First-principles data

[DFT (r2SCAN)] orthorhombic YNiO3(001) in Pnma, t_film = 10.3 Å: N(E) within ~0.2 eV of EF = 0.118 states/eV per atom, spin polarization near the Fermi level = 98.95 %, highest spin magnetic moment among all atomic sites = 0.996 μ_B
[DFT (r2SCAN)] Zr4NbGa3 in I4/mcm, (101) surface, 7.0 Å film: N(E) within ~0.2 eV of EF = 1.056 states/eV per atom
[HISS+SOC] Pt2Ag in P21/m, (100) surface, 8.1 Å film: N(E) within ~0.2 eV of EF = 0.595 states/eV per atom
[HSE12] Ta4GaB in P4/mcc, (101) surface, 9.6 Å film: N(E) within ~0.2 eV of EF = 0.443 states/eV per atom
[DFT (r2SCAN)] monoclinic K2N2Cl(010) in C2/m, t_film = 12.6 Å: N(E) within ~0.2 eV of EF = 0.546 states/eV per atom
[hybrid DFT (HSE06)] monoclinic Hf2Co4Ga3(001) in C2/m, t_film = 7.8 Å: N(E) within ~0.2 eV of EF = 0.395 states/eV per atom, spin polarization near the Fermi level = -1.33 %, highest spin magnetic moment among all atomic sites = 1.800 μ_B
[DFT (LDA)] monoclinic Sc6PAs5(010) in C2/m, t_film = 11.4 Å: N(E) within ~0.2 eV of EF = 0.258 states/eV per atom
[SCAN+rVV10] tetragonal RhPt5(110) in P4/mmm, t_film = 7.8 Å (remark: doubtful): N(E) within ~0.2 eV of EF = 1.573 states/eV per atom
[hybrid DFT (HSE06)] TaCo2Ni, (0001) surface slab, around 12 Å in thickness, indices relative to the ordered structure's axes, outermost Co exchanged for Ru: N(E) within ~0.2 eV of EF = 0.641 states/eV per atom
[HISS] Ti6RuFe, (100) surface slab, ~11 Å thick ({110} of the parent tetragonal lattice): N(E) within ~0.2 eV of EF = 0.682 states/eV per atom
[DFT (r2SCAN)] D022 WNi3(100), t_film = 5.3 Å: N(E) within ~0.2 eV of EF = 1.019 states/eV per atom
[DFT (r2SCAN)] monoclinic La2Ni3Si2(001) in C2/m, t_film = 5.9 Å: N(E) within ~0.2 eV of EF = 0.712 states/eV per atom
[DFT (r2SCAN)] hexagonal MnIr3(11-20) in P-6m2, t_film = 8.0 Å: N(E) within ~0.2 eV of EF = 0.981 states/eV per atom, spin polarization near the Fermi level = 4.28 %, highest spin magnetic moment among all atomic sites = 3.870 μ_B
[DFT (r2SCAN)] Mg4Ag3Ge in R-3m, (11-20) surface, 11.6 Å film: N(E) within ~0.2 eV of EF = 0.337 states/eV per atom
[DFT (PBEsol)] rhombohedral BaPdZn2 in R3m: N(E) within ~0.2 eV of EF = 0.581 states/eV per atom, average Fermi velocity = 5.211 10⁵ m/s, VRH shear modulus G = 18.52 GPa, isotropic Young's modulus in the Voigt–Reuss–Hill (VRH) scheme = 49.65 GPa, elastic stiffness c11 = 107.5 GPa, elastic stiffness c12 = 56.81 GPa
[vdW-DF] monoclinic ordered Ba0.75Sr0.25(100) in C2/m, t_film = 6.1 Å (remark: doubtful): N(E) within ~0.2 eV of EF = 1.363 states/eV per atom